1. SnO2 (P42/mnm) with Pb on 4.17% of the Sn sites (1.1×10²¹ cm⁻³), periodic array of neutral dopants, at the undoped r2SCAN lattice, no spin-orbit coupling: HSE06 on r2SCAN geometries (remark: not checked against measurements) VBM energy of the doped crystal relative to the pristine VBM, after alignment at the host cores -0.014 eV, Bloch spectral weight of the VB edge 100 %, lead character of the valence band edge 0.0 %, ΔEC on doping (host-core aligned) -0.125 eV, retained spectral weight at the conduction band minimum (CBM) 97 %, CBM weight on Pb 7.3 %
2. the gas-phase reaction MoCpH(CO)3 + H2 → MoH2(CO)3 + CpH: ωB97M(2)//PBE0-D3(BJ) (remark: not checked against measurements) molar enthalpy of reaction, Δ_rH_m, at 298 K 349.4 kJ mol⁻¹
3. polar o-phase (Pca21) Hf0.5Zr0.5O2 (101) film with 8 layers of metal ions and vacuum on both sides, polar c axis, alternating Hf and Zr planes, 1×2 supercell, 3 F⁻ adsorbed on the positive surface and 3 O replaced by F on the negative surface per 74 Å² cell: r2SCAN+rVV10 (remark: the same calculation in HSE06 missed its lab check; the k-mesh can miss a band edge) bulk-based ionization potential (IP) of the positive polar face 7.60 eV, E_vac − E_VBM(bulk) at the negative polar surface 7.28 eV
4. Mg and Si co-doped wurtzite GaN (16.7% and 16.7% of cation sites, respectively), (0001) film, in-plane biaxial strain 0%, a single quasi-random Ga32Mg8Si8N48 configuration: GGA-PBEsol (remark: not checked against measurements) longitudinal sound velocity v33^D 8.22 km/s
5. beta-Si3N4 (space group P6_3/m), O(N)–Ge(Si) complex, defect charge +1, at the N position coordinated by 3 silicon atoms at 1.73 Å: r²SCAN (remark: such values missed their lab check) N 1s XPS binding energy shift from the pristine host (initial-state approximation, one atom 2.2 Å away from the defect center) 0.93 eV, average change in nitrogen 1s binding energy from its perfect-crystal value for 2 atoms 2.3 Å from the defect center (initial-state approximation) 0.92 eV, average change in silicon 2p binding energy from its perfect-crystal value for 2 atoms 2.4 Å from the defect center (initial-state approximation) 1.19 eV, N 1s XPS binding energy shift from the pristine host (initial-state approximation, one atom 2.8 Å away from the defect center) 0.81 eV, average change in nitrogen 1s binding energy from its perfect-crystal value for 2 atoms 3.0 Å from the defect center (initial-state approximation) 0.57 eV, Si 2p XPS binding energy shift from the pristine host (initial-state approximation, one atom 3.1 Å away from the defect center) 0.44 eV
6. gas-phase dissociative electron attachment e⁻ + Ta(O)Me → TaO⁻ + CH3: ωB97M-V//ωB97X-D3(BJ) (remark: not checked against measurements; spin-contaminated) thermochemical threshold at 0 K 1.81 eV
7. Ru (0001), bare, reaction Ru(tmm)(CO)3 → Ru(tmm)(CO)2* + CO* (Ru(tmm)(CO)3 = tricarbonyl(trimethylenemethane)ruthenium) at a full inhibitor layer of butylphosphonic acid (bound by BuPO3H2 → PC4H10O3* + ½ H2; 5.7 per nm²), less one molecule per cell,, supercell area 1.57 nm², p_gas = 10 Pa: transition-state theory on optB88-vdW//r2SCAN+rVV10 (remark: not checked against measurements; from a constrained structure, not a true saddle; the final products' energy is unknown; the inhibitors move aside, over an unknown barrier; the reference layer relaxed to a lower form; with estimated vibrations) log10 of the site-normalised net rate (s⁻¹) at 150 °C, parallel reactions not considered -39.7, log10 of the site-normalised net rate (s⁻¹) at 250 °C, parallel reactions not considered -32.3, log10 of the site-normalised net rate (s⁻¹) at 350 °C, parallel reactions not considered -27.3
8. (2×1)-reconstructed Si(100) surface with each dimer atom capped by a single H, etch step (*Si)2(*SiH)Si(OH) + HF(g) → (*Si)(*SiH)SiF(OH) + *SiH (HF breaking the Si-Si back bond), 1.18 nm² slab model: rev-vdW-DF2//r2SCAN+rVV10 (remark: not checked against measurements) reactant adsorption energy (negative if bound) -0.51 eV, energy of reaction (infinitely separated reactants to product) -0.68 eV
9. interstitial C at the asymmetric 61.9° grain boundary (1 -5 5)/(-7 -1 1) (Σ17) in bcc Mo, site ranked 61 of 64 from the most stable by a learned potential, 0.71 solute atoms per nm²: RPBE (remark: not checked against measurements) impurity segregation energy from the most stable site in the molybdenum bulk (negative if the impurity is bound) -0.06 eV
10. am-Ga2O3, O atom (bonded to 3 Ga; 3.61 Å from the defect) at an O vacancy holding one H (charge -1; as H on metal; the missing O was bonded to 3 Ga; nearest metals Ga at 1.3 Å, Ga at 1.8 Å, Ga at 2.5 Å, Ga at 3.0 Å and Ga at 3.1 Å): r²SCAN (remark: not checked against measurements; a learned potential made the glass; metals trap two of the electrons, and in HSE06 such forms are almost never as stable as charge +1; without the cell's charged background, about 0.2 eV higher per unit of positive charge; with the core hole its sign may differ) initial-state chemical shift of the O 1s binding energy from its mean in the defect-free film 0.35 eV, initial-state ΔBE(O 1s) vs. the same atom without the defect -0.03 eV
11. bare W(110) versus amorphous SiO2 with 4.1 OH per nm², initial uptake of tricarbonyl(trimethylenemethane)ruthenium after the inhibitor aniline (100 Pa; a full layer wherever it stays), precursor at 10 Pa: transition-state theory on optB88-vdW//r2SCAN+rVV10 (no better than guessing on published processes) (remark: r2SCAN+rVV10 missed its lab check on sticking probabilities; first steps on ideal surfaces, not a film's selectivity; one patch of a glass that a learned potential made; the limits are for a further step that takes 1 s or no time; the reference surface relaxed to a lower form; the slab has a lower form; this approach missed its lab check on selectivity; uptake on W(110) may be too high) lower bound on log10 of the ratio of uptake rates, W(110) to SiO2, at 250 °C 4.7, lower bound on log10 of the ratio of uptake rates, W(110) to SiO2, at 350 °C 4.8, log10(uptake rate on W(110) / uptake rate on SiO2) at 250 °C, upper limit 6.9, log10(uptake rate on W(110) / uptake rate on SiO2) at 350 °C, upper limit 8.7
12. a shorted capacitor of polar (Pca21) Hf0.5Zr0.5O2 (001) between RuAl(110) electrodes, 8 cation planes thick, ordered alloy, CsCl-type RuAl strained to fit the film, abrupt single-domain model, polarization counted from cubic fluorite: RPBE on r2SCAN+rVV10 geometries (remark: not checked against measurements) out-of-plane electric field Ez inside the film (negative if antiparallel to P) -0.6 MV/cm
13. Gd-doped rocksalt Ga0.75Sc0.25N with 16.7% of the cation sites substituted, σ = 0, single SQS configuration, Ga28Sc12Gd8N48: HSE06 on r2SCAN+rVV10 geometries (remark: not checked against measurements; 4f levels left out) valence band top measured from that of the wurtzite phase, using anion alignment 0.60 eV, CBM relative to wurtzite CBM (aligned at the anions) -0.05 eV
14. the reaction cyclo[C(CH2CH3)(SiCl)CHCHCHCH]* → (EtCp)* + SiCl* on Ru/Si-terminated CsCl-type RuSi(110): optB88-vdW//rev-vdW-DF2 (remark: not checked against measurements) ΔrE for separately adsorbed species 0.13 eV
15. ZnSe (space group F-43m), intrinsic stacking fault on (111), under 2% tensile biaxial strain in the plane: LDA on r2SCAN geometries (remark: not checked against measurements) fault energy per unit area 29.9 mJ/m²
16. parallel bilayer of SnS2 on H-MoTe2 in AbA BcA stacking, stacking notation starts at the bottom, capitals mark anions, common in-plane lattice imposed on the layers: DFT-LDA (remark: not checked against measurements) van der Waals gap (distance between facing atomic planes) 2.963 Å, electrostatic potential step Δφ across the slab (vacuum above minus below) -308.9 mV, wavenumber of the rigid-layer shear mode 23.2 cm⁻¹, rigid-layer compressional mode frequency 33.5 cm⁻¹
17. amorphous In-Zn-O with In:Zn = 1:3, Zn atom (bonded to 4 O at 1.92 to 2.10 Å), pristine, quenched model 1: HSE06 on r2SCAN geometries (remark: such values missed their lab check; a learned potential made the glass) QCC C_Q for Zn-67 36.4 MHz
18. conversion of aqueous [Pb(H2O)6]²⁺ to [Pb(C3H4N2)(OH)(H2O)2]⁺ with uptake of one C3H3N2⁻ and loss of 3 H2O, ligand, in any protonation state: imidazole: ωB97M-V/C-PCM//B3LYP-D4 with no outer waters (remark: the same calculation in ωB97M-V/SMD missed its lab check) decadic logarithm of the complexation constant at 25 °C 19.5
19. gas-phase ion-pair formation e⁻ + IrCp(CO)(OH2) → Ir(CO)(OH2)⁺ + Cp⁻ + e⁻: PBE0-D3(BJ)//ωB97X-D3(BJ) (remark: not checked against measurements) thermochemical threshold at 0 K 8.77 eV
20. one H2 molecule on free-standing monolayer 1H-MoS2 with two S vacancies, one in each face and as close as they can be, dissociated and chemisorbed: r2SCAN+rVV10 (remark: one such state, which may not be the lowest) d(COM–sheet mid-plane) 0.00 Å, lateral distance of the center of mass from the defect center 0.01 Å, Bader charge of the molecule's atoms together -0.80 e, d_min(H_mol–Mo_sheet) 1.98 Å, H-H distance between the molecule's formerly bonded atoms 1.998 Å, maximum atomic displacement in the sheet 0.17 Å
21. a free-standing (011) film of 8 cation layers cut from polar orthorhombic (Pca21) ZrO2, polar axis c, with 3 × (O replaced by NH) on each face per 38 Å² cell: one-shot HSE06 on r2SCAN+rVV10 orbitals and geometries (remark: not checked against measurements; includes the effect of the field from its faces' net charge; it may have no barrier to the lower form; only metastable) slab excess energy over the bulk crystal and isolated NH3 and H2O at 0 K, divided by the combined area of both faces 2.773 J/m², total energy referenced to the monoclinic (P21/c) bulk crystal and isolated NH3 and H2O at T = 0 K 880.9 meV per cation
22. zinc-blende GeSi (space group F-43m), Au on Ge's site: HSE (remark: spin-orbit coupling matters here, and is left out; less sure for a partly filled d or f shell; a charge may not be stable) E(−/2−) - E_VBM 0.94 eV, E_CBM - E(−/2−) 0.16 eV
23. gas-phase dissociative electron attachment e⁻ + HfCl2(OEt) → HfCl2⁻ + OEt: ωB97M-V//ωB97X-D3(BJ) (remark: not checked against measurements; a structure keeps a stray imaginary mode) thermochemical threshold at 0 K 3.82 eV
24. RuAl (space group Pm-3m), Ni substituting for Al at the (110) antiphase boundary, 1/2[1-11] shift, after a sideways translation away from the ideal geometry: PBEsol on r2SCAN geometries (remark: not checked against measurements) ΔE_seg (site adjacent to the fault plane, nearest position, negative = segregation favored) -0.249 eV